At the optB88-vdW//rev-vdW-DF2 level, the H-elimination step cyclo[C(CCH)CHCH(O)CHCHCH]* → cyclo[C(CC)CHCH(O)CHCHCH]* + H* on an Mo(111) slab (remark: the same calculation in rev-vdW-DF2 missed its lab check) shows a reaction barrier measured from the adsorbed reactant of 0.38 eV.
According to optB88-vdW//rev-vdW-DF2, the reaction CNH2* → CNH* + H* on N/Ti-terminated TiN(100) (remark: the same calculation in rev-vdW-DF2 missed its lab check) has a reaction barrier measured from the adsorbed reactant of 0.92 eV.
At the r²SCAN+rVV10//rev-vdW-DF2 level, the reaction Ni(iPr-dad)* → Ni* + iPr-dad* on Ni/Si-terminated NiSi(111) (iPr-dad: 1,4-diisopropyl-1,4-diazabutadiene) (remark: the same calculation in rev-vdW-DF2 missed its lab check; the barrier may be too low, as DFT didn't follow the whole path; the barrier may be far too high, as the path may not begin at the reactant's lowest pose) shows a reaction barrier measured from the adsorbed reactant of 1.14 eV.
At the optB88-vdW//rev-vdW-DF2 level, the surface reaction CH₃OH* → CH₃O* + H* on the Ni-terminated δ-Ni₂Si(100) surface (axes b < a < c) (remark: the same calculation in rev-vdW-DF2 missed its lab check) shows a reaction barrier measured from the adsorbed reactant of 0.90 eV and a transition-state energy referenced to the vapor-phase reactant of 0.04 eV.
At the RPBE//rev-vdW-DF2 level, SiClN(CH₃)₂* → SiN(CH₃)₂* + Cl* on the Si-terminated NiSi₂(111) surface shows a reaction barrier measured from the adsorbed reactant of 0.28 eV.
At the RPBE//rev-vdW-DF2 level, the bond-breaking step that turns adsorbed AlF₂ into adsorbed AlF plus fluorine adatom on Al/Rh-terminated RhAl(110) shows a reaction barrier measured from the adsorbed reactant of 0.79 eV.
At the rev-vdW-DF2 level, the reaction H2* → 2 H* on Ru(0001) precovered with 11.8 O per nm² (1.02 nm² cell) (remark: this method missed its lab check on clean surfaces' barriers; a stray imaginary mode, so a lower structure may lie near) shows a reaction barrier measured from the adsorbed reactant of 0.26 eV.
At the RPBE//rev-vdW-DF2 level, the surface reaction Ta(NH₂)F₅* → TaF₅* + NH₂* on the N termination of ε-phase TaN(101̄1) (remark: a bond is so stretched that an adsorbate may be little more than its pieces; the barrier may be far too high, as the path may not begin at the reactant's lowest pose) shows a reaction barrier measured from the adsorbed reactant of 0.57 eV.
At the RPBE//rev-vdW-DF2 level, CH₃COH* dissociation to CH₃CO* + H* at the (111) surface of rhodium shows a reaction barrier measured from the adsorbed reactant of 0.53 eV.
At the rev-vdW-DF2 level, the reaction Al(CH3CH(CH2)CH3)I* → AlI* + CH3CH(CH2)CH3* on Al-terminated θ-CuAl2(001) (remark: this method missed its lab check) shows a reaction barrier measured from the adsorbed reactant of 0.63 eV.
According to r²SCAN+rVV10//rev-vdW-DF2, the surface reaction Al(N(CH₃)₂)2F(ads) → Al(N(CH₃)₂)2(ads) + F(ads) on Al₃Ta(110) with Al termination (remark: the same calculation in rev-vdW-DF2 missed its lab check) has a reaction barrier measured from the adsorbed reactant of 0.92 eV and a transition-state energy referenced to the vapor-phase reactant of -2.46 eV.
At the RPBE//rev-vdW-DF2 level, the decomposition of surface-bound cyclopentadienyl into an adsorbed CCHCHCHCH ring and one hydrogen adatom on the silicon-terminated (101̄2) face of NbSi₂ shows a reaction barrier measured from the adsorbed reactant of 0.86 eV.
According to rev-vdW-DF2, the decomposition of adsorbed C₂H₅ to adsorbed CH₃ and CH₂ over the Mo/N-terminated (001) surface of β-Mo₂N (remark: this method missed its lab check) has a reaction barrier measured from the adsorbed reactant of 1.09 eV.
At the rev-vdW-DF2 level, the elementary step CHCHCH* + * → CHCHC* + H* on tetragonal WSi₂(112) with Si termination (remark: this method missed its lab check) shows a reaction barrier measured from the adsorbed reactant of 0.81 eV.
At the rev-vdW-DF2 level, the reaction N2* → 2 N* on Al/Co-terminated CoAl(110) (remark: this method missed its lab check) shows a reaction barrier measured from the adsorbed reactant of 2.13 eV and a transition-state energy referenced to the vapor-phase reactant of 1.19 eV.
According to r²SCAN+rVV10//rev-vdW-DF2, the dissociation of adsorbed SiCl₂CH₃ into adsorbed CH₃ and SiCl₂ on the Si-terminated Mo₃Si(110) surface (remark: the same calculation in rev-vdW-DF2 missed its lab check) has a reaction barrier measured from the adsorbed reactant of 1.11 eV.
According to r²SCAN+rVV10//rev-vdW-DF2, the splitting of surface-bound HCl into adsorbed chlorine and hydrogen atoms on Al-terminated Al₃Ti(110) (remark: the same calculation in rev-vdW-DF2 missed its lab check) has a reaction barrier measured from the adsorbed reactant of 0.19 eV and a transition-state energy referenced to the vapor-phase reactant of -0.05 eV.
According to optB88-vdW//rev-vdW-DF2, the surface reaction CHCHCHCCH(a) → CHCHCH(a) + CHC(a) over Si-terminated IrSi(011) (axes b < a < c) (remark: the same calculation in rev-vdW-DF2 missed its lab check) has a reaction barrier measured from the adsorbed reactant of 1.32 eV.
According to rev-vdW-DF2, the reaction H2* → 2 H* on Si-terminated CoSi2(111) precovered with 2.0 Co(Cp) per nm² (1.49 nm² cell) (remark: this method missed its lab check on clean surfaces' barriers) has a reaction barrier measured from the adsorbed reactant of 0.99 eV, an E_TS − E(separately adsorbed products) of 1.35 eV and a transition-state energy referenced to the vapor-phase reactant of 0.90 eV.
According to rev-vdW-DF2, scission of surface-bound CHCHCCO into surface-bound CHCHC and CO on Ir(111) (remark: this method missed its lab check) has a reaction barrier measured from the adsorbed reactant of 0.33 eV.
According to RPBE//rev-vdW-DF2, decomposition of surface-bound PF₃ to PF₂* and F* on Ru/Si-terminated CsCl-type RuSi (110) has a reaction barrier measured from the adsorbed reactant of 1.24 eV and a transition-state energy referenced to the vapor-phase reactant of 0.27 eV.
According to r²SCAN+rVV10//rev-vdW-DF2, the dissociation of Al(CH₃CH(CH₂)CH₃)2F* into Al(CH₃CH(CH₂)CH₃)F* and CH₃CH(CH₂)CH₃* on Al-terminated γ-TiAl(110) (remark: the same calculation in rev-vdW-DF2 missed its lab check; the slab's lower magnetic state isn't used) has a reaction barrier measured from the adsorbed reactant of 0.16 eV and a transition-state energy referenced to the vapor-phase reactant of -1.77 eV.
At the r²SCAN+rVV10//rev-vdW-DF2 level, the reaction CH2NH* → CH2* + NH* on Si-terminated C49-TiSi2(021) (axes a < c < b) (remark: the same calculation in rev-vdW-DF2 missed its lab check; the surface itself rearranges) shows a reaction barrier measured from the adsorbed reactant of 0.86 eV.
According to rev-vdW-DF2, the reaction MoH2(Cp)* → MoH(Cp)* + H* on Si-terminated tetragonal MoSi2(112) (remark: this method missed its lab check) has a reaction barrier measured from the adsorbed reactant of 0.02 eV.